DFT results

Y4AlGaSn4 (space group Pmmn, no. 59), superlattice with 2/2 periodicity / r²SCAN+D3(BJ) / DOS within ~0.4 eV of EF: 0.448 states/eV per atom
RuIrNi4Al2C (space group P4/mmm, no. 123), superlattice with 2/2 periodicity / PBEsol / DOS within ~0.4 eV of EF: 0.640 states/eV per atom
HfCu (space group P4/nmm, no. 129) / MN12-SX / DOS within ~0.4 eV of EF: 0.431 states/eV per atom
ordered Ta1.5Nb1.5Te (space group R32, no. 155), superlattice with 1/1 periodicity / SCAN / DOS within ~0.4 eV of EF: 0.493 states/eV per atom
NbFe2Pt (space group P4/mmm, no. 123) / LDA / DOS within ~0.4 eV of EF: 0.965 states/eV per atom / spin polarization near EF: -46.44 % / highest spin magnetic moment among all atomic sites: 1.535 Bohr magnetons
AgInSeS (space group Pm, no. 6), superlattice with 1/1 periodicity / r2SCAN / DOS within ~0.4 eV of EF: 0.155 states/eV per atom
Y2AuMg (space group Fm-3m, no. 225) / PBEsol / DOS within ~0.4 eV of EF: 0.936 states/eV per atom
SrInBi2 (space group P4/mmm) / PBEsol / DOS within ~0.4 eV of EF: 0.413 states/eV per atom / Hill-averaged shear modulus GH: 20.01 GPa / Young's modulus (Voigt–Reuss–Hill average): 51.90 GPa / C11: 64.44 GPa / C12: 36.80 GPa / C13: 30.86 GPa